Simulation summary

monoclinic ordered CdSiAs0.5P1.5 in C2 | mBJ | CBM effective mass: 0.38 m_0
monoclinic ordered GaTe0.5S0.5 in C2/m | PBEsol+D3(BJ) | calculated energy gap: 0.59 eV
monoclinic Sr2Sc3InO8 in Cm | DFT (PBEsol) | formation energy per atom: -3.06 eV atom⁻¹
rhombohedral Ti2MnB6 in R-3m | HSE06 hybrid DFT | magnetic moment per atom: 0.37 μB per atom
MoPd in Pmma | DFT (PBEsol) | volume per atom: 14.7 Å³/atom
SC16 GaAs, uniaxially strained by +2% along [001] | SevenNet-l3i5 (machine-learned potential) | lowest zone-center optical phonon frequency (negative if imaginary): 58.99 cm-1
tetragonal Mg4ZrAg in P4/mmm | r2SCAN+rVV10 | formation energy per atom: -0.07 eV atom⁻¹
Hg2TiSe2S2 in Fmm2 | r2SCAN meta-GGA | density: 5.806 g/cm³ | average distance from each atom to its closest neighbor: 2.398 Å | cell parameter a: 8.230 Å | unit-cell edge length b: 8.542 Å | c-axis lattice parameter: 10.92 Å | average nearest-neighbor distance at the 4-coordinate Hg site: 2.617 Å